Calculated properties

(01-18) CuPt-ordered GaAs0.5P0.5 surface / r²SCAN / surface energy γ: 0.8 J/m²
Ag2PbCdTe3S [Cm], (021) surface / r²SCAN+rVV10 / surface energy γ: 0.4 J/m²
(11-20) MgPt3Ga3 surface [#160] / r²SCAN / surface energy γ: 1.0 J/m²
Dy3Cu3Sb4 [I-43d], (310) surface / r²SCAN (remark: perhaps lowered by a distortion) / surface energy γ: 1.1 J/m²
AgBS2 [I-42d], (211) surface / r²SCAN / surface energy γ: 0.3 J/m²
(10-17) MnCo5Al4 surface [#166] / r²SCAN / surface energy γ: 2.5 J/m²
In3SbTe3 [Cm], (20-1) surface / r²SCAN+rVV10 (remark: may be polar) / surface energy γ: 0.5 J/m²
(1-20) Y4Zr3O12 surface [#2] / r²SCAN / surface energy γ: 1.1 J/m²
(011) Hf2ZrSnN surface [#63] / r²SCAN / surface energy γ: 1.8 J/m²
(010) Hf3SnO8 surface [#2] / r²SCAN / surface energy γ: 1.5 J/m²
(100) LiAsF6·H2O surface [#74] / r²SCAN+rVV10 / surface energy γ: 0.3 J/m²
(11-22) NaAuTe surface [#194] / r²SCAN+rVV10 / surface energy γ: 0.4 J/m²
(101) Tl2SnTeSe4 surface [#140] / r²SCAN+rVV10 (remark: perhaps lowered by a distortion) / surface energy γ: 0.4 J/m²
(102) DyTaN2 surface [#62] / r²SCAN / surface energy γ: 2.2 J/m²
(102) CaF2 surface [#62] / r²SCAN+rVV10 / surface energy γ: 0.9 J/m² [measured: CaF2 (fluorite, Fm-3m): surface energy 0.45 J/m² (controlled cleavage)]
(001) DyFe2B2 surface [#139] / r²SCAN / surface energy γ: 2.1 J/m²
(021) GaAlTe3 surface [#9] / r²SCAN / surface energy γ: 0.4 J/m²
(0001) Cu3InTe4 surface [#156] / r²SCAN / surface energy γ: 0.2 J/m²
HfZr3O8 [P1], (11-1) surface / r²SCAN+rVV10 (remark: may be polar) / surface energy γ: 1.8 J/m²
(101) Sc3InO2 surface [#59] / r²SCAN / surface energy γ: 1.0 J/m²
(100) SrMo2O2(P2O7)2 surface [#14] / r²SCAN / surface energy γ: 0.6 J/m²
(10-13) Fe2Co3Ge surface [#164] / r²SCAN / surface energy γ: 2.3 J/m²
TiNi6Ga [P4/mmm], (112) surface, no spin / PBEsol / surface energy γ: 2.3 J/m²
(100) chalcopyrite MgGeAs2 surface / r²SCAN+rVV10 / surface energy γ: 0.9 J/m²
BaCu [Cmcm], (010) surface / r²SCAN+rVV10 / surface energy γ: 0.3 J/m²
(001) Pd8In2Po surface [#123] / r²SCAN / surface energy γ: 0.8 J/m²
KDyTe2 [R-3m], (10-14) surface / r²SCAN / surface energy γ: 0.3 J/m²
(102) Li3Mg4Ni surface [#123] / r²SCAN / surface energy γ: 0.8 J/m²
VMn2B4 [Immm], (112) surface / r²SCAN / surface energy γ: 2.5 J/m²
(100) Mg3TaIr4 surface [#123] / r²SCAN / surface energy γ: 2.3 J/m²
CdSO4 [Cmcm], (011) surface / r²SCAN / surface energy γ: 0.5 J/m²
(0001) Sb8Se3 surface [#166] / r²SCAN+D4 / surface energy γ: 0.2 J/m²